Calculated properties

adsorbed Al monomer on two Al monolayers grown pseudomorphically on Ru(0001) / r2SCAN+rVV10 (remark: this method missed its lab check on metal adatoms; probably depends on the cell's size; the added element's arrangement is assumed; one such structure, met by chance) / adsorption energy from the free atom, once it has entered or rearranged the surface: -4.733 eV
the reaction Al(CH3)3* + CuCl* → Al(CH3)3Cl* + Cu* on Cu(111) / harmonic transition-state theory on optB88-vdW//rev-vdW-DF2 (remark: the same calculation in rev-vdW-DF2 missed its lab check on barriers; the path may rise further; a lower minimum lies just before the saddle; only an estimate, as no saddle converged) / log10 of the forward rate constant in site⁻¹ s⁻¹ at 200 °C and unit coverages: 11.1 / log10 of the forward rate constant in site⁻¹ s⁻¹ at 300 °C and unit coverages: 11.5 / log10 of the forward rate constant in site⁻¹ s⁻¹ at 400 °C and unit coverages: 11.8
low-cristobalite SiO<sub>2</sub>(101) (single-silanol coverage: 4.9 nm⁻²), band of the Si-O stretch of OH bonded to Si (mixed with the motion of the slab's own bonds; one mode per cell) at the reacting site after the step O-HfCl3* + N2H4 → O-HfCl2(NHNH2)* + HCl (earlier: HfCl4 binds at O-H and loses Cl as HCl), A<sub>cell</sub> = 1.6 nm² / GGA-PBEsol (remark: not checked against measurements; the product may have lower forms) / absolute IR intensity A per cell (E-field perpendicular to the surface): 46 km/mol
clean Si(001)-(2×1), reaction Bi (adatom) + Si (top layer) → Bi (top layer) + Si (adatom) (incorporation of an adatom), lateral cell area of 2.36 nm² / HSE06-D3(BJ)//r2SCAN+rVV10 (remark: not checked against measurements) / incorporation energy (negative if favorable): -0.19 eV
gas-phase silylation reaction TaCl<sub>5</sub> + SiH<sub>2</sub>Cl<sub>2</sub> → Ta(SiHCl<sub>2</sub>)Cl<sub>4</sub> + HCl / ωB97X-D3(BJ) / entropy of reaction at 298 K and 1 bar: -10.2 J/(mol K) / ZPE contribution to the enthalpy of reaction: -5.1 kJ mol⁻¹
gas-phase ion-pair formation e⁻ + WPhF5 → WF5⁻ + Ph⁺ + e⁻ / r2SCAN-D4//ωB97X-D3(BJ) (remark: not checked against measurements) / 0 K thermochemical threshold energy: 8.75 eV
amorphous InGaZnO4 of low density (5.53 g/cm³), In atom (bonded to 5 O; 3.81 Å from the defect) at an O vacancy holding one H (charge +1; as H on metal; the missing O was bonded to 3 Ga and 1 Zn; nearest metals Ga at 2.1 Å, Zn at 2.2 Å, Ga at 2.4 Å, Ga at 2.5 Å and Ga at 3.1 Å) / HSE06 on r2SCAN geometries (remark: such values missed their lab check, which had only other elements; a learned potential made the glass; the structure isn't a minimum in HSE06) / ¹¹⁵In nuclear quadrupole coupling constant (C_Q): 121 MHz
breaking of the Si–F bond in SiH<sub>3</sub>-F by aqueous OH⁻, extra explicit waters: 3, etchant: 1 M, mechanism: associative / r2SCAN-D4/SMD//B3LYP-D4 (remark: this method missed its lab check; rough, as its top isn't a saddle) / Gibbs free energy barrier at 25 °C (largest rise from the reactants or any preceding minimum): 29.4 kJ mol⁻¹ / log₁₀(k<sub>TST</sub>/s⁻¹) per bond (25 °C, [etchant] = 1 M): 7.6
AlCp adsorbed on Al-terminated θ-CuAl2(001) precovered with 10.9 Al per nm², lateral cell area: 1.46 nm² / optB88-vdW//rev-vdW-DF2 (remark: the same calculation in rev-vdW-DF2 missed its lab check on clean surfaces; it binds differently on the clean surface) / ΔE<sub>ads</sub> relative to the clean surface (positive = weaker adsorption): -0.32 eV
(110) MgF<sub>2</sub>, ligand transfer F* + SiCl2(CH3)2 → Cl* + SiFCl(CH3)2, which hands Cl to a top Mg atom (originally bonded to 5 F), A = 1.58 nm² per surface cell / r2SCAN+rVV10 (remark: not checked against measurements) / reactant adsorption energy before reaction (negative means binding): -1.05 eV / energy of reaction from the isolated reactants to the adsorbed products, without desorption: -0.96 eV
Si–Os pair (neutral atoms, isolated), lowest state found, E(AB) − E(A) − E(B) / scalar-relativistic PBE0 (remark: not checked against measurements) / interaction energy ΔE<sub>int</sub> at 0.25 Å: 9911.7 eV / interaction energy ΔE<sub>int</sub> at 0.3 Å: 6321.9 eV / interaction energy ΔE<sub>int</sub> at 0.35 Å: 4238.8 eV / interaction energy ΔE<sub>int</sub> at 0.4 Å: 2949.4 eV / interaction energy ΔE<sub>int</sub> at 0.45 Å: 2094.2 eV / interaction energy ΔE<sub>int</sub> at 0.5 Å: 1509.4 eV
decomposition of surface-bound AlH<sub>3</sub>Cl to surface-bound AlH<sub>2</sub>Cl and hydrogen adatom on Ir(111) / harmonic transition-state theory on r2SCAN+rVV10//rev-vdW-DF2 (remark: the same calculation in rev-vdW-DF2 missed its lab check on barriers; a bond is so stretched that an adsorbate may be little more than its pieces; no saddle was found on the path) / log10 of the forward rate coefficient in s⁻¹ at 200 °C: 11.8 / log10 of the forward rate coefficient in s⁻¹ at 300 °C: 12.1 / log10 of the forward rate coefficient in s⁻¹ at 400 °C: 12.3 / log10 of the reverse rate constant in s⁻¹ at 300 °C, per site at unit coverages: 12.5